With DFT-r2SCAN, we obtain for rhombohedral PtNiPb2O6 in R3 (remark: not the ground state) a density of states within about 0.4 eV of the Fermi level of 0.235 states/eV per atom, a spin polarisation near the Fermi level of -12.72 % and a largest spin moment on one atom of 1.633 μB. Calculations on the neutral point defect v_Ga (site 2 of 2) in rhombohedral Ga2Al5Sb7 in R3m (calculated in a cell of 42 atoms) with DFT-r2SCAN (remark: doubtful) yield a theoretical widest gap near the Fermi level of 0.638 eV.